Task: estimate the DFT-r2SCAN result for the (101) surface of Pt7Ge (space group I-42m).
Answer: E_surf 1.4 J m-2

Task: estimate the DFT-r2SCAN result for the (110) face of Cu2Al (space group I4/mmm).
Answer: E_surf 1.3 J m-2

Q: What does DFT-r2SCAN give for the (2-1-13) surface of SrAgTiTaO6 (space group R3)?
A: The E_surf is 1.1 J m-2.

Task: estimate the DFT-r2SCAN result for the (110) face of LiCoC4O4 (space group P-43m) (spin-unpolarized).
Answer: E_surf 0.2 J m-2

Task: estimate the DFT-r2SCAN result for the (001) surface of Na3La(O2)3 (space group P1).
Answer: E_surf 0.6 J m-2

Q: What does r²SCAN+rVV10 give for the (100) face of NaLiMgSiTe4 (space group I-4)?
A: The E_surf is 0.4 J m-2.

Q: What does DFT-r2SCAN give for the (210) face of SrSnTe2 (space group Fd-3m)?
A: The E_surf is 0.3 J m-2.

Q: What does DFT-r2SCAN give for the (102) face of Sc3RuBr4 (space group Pnma)?
A: The E_surf is 0.1 J m-2.

Q: What does DFT-r2SCAN give for the (110) surface of Al4CON2 (space group I-42m)?
A: The E_surf is 2.3 J m-2.

Task: estimate the r²SCAN+rVV10 result for the (001) face of Ta2O5 (space group C2/m) (remark: may be polar).
Answer: E_surf 3.2 J m-2

Q: What does DFT-r2SCAN give for the (0001) face of GaAl3B5 (space group P-6m2)?
A: The E_surf is 0.6 J m-2.

Q: What does DFT-PBEsol give for the (0001) face of ZrV17B36 (space group P6/mmm)?
A: The E_surf is 3.3 J m-2.

Q: What does DFT-r2SCAN give for the (01-13) face of CsSc2S3 (space group P-3m1)?
A: The E_surf is 0.5 J m-2.

Q: What does DFT-r2SCAN give for the (01-12) face of Li3Ti3V5Co8Si8 (space group R3m) (spin-unpolarized) (remark: may be polar)?
A: The E_surf is 2.5 J m-2.

Task: estimate the DFT-r2SCAN result for the (105) face of Tb3Ni4P4 (space group Immm) (spin-unpolarized).
Answer: E_surf 1.4 J m-2

Q: What does DFT-r2SCAN give for the (110) face of wurtzite-derived MgGeN2 (remark: may be polar)?
A: The E_surf is 2.1 J m-2.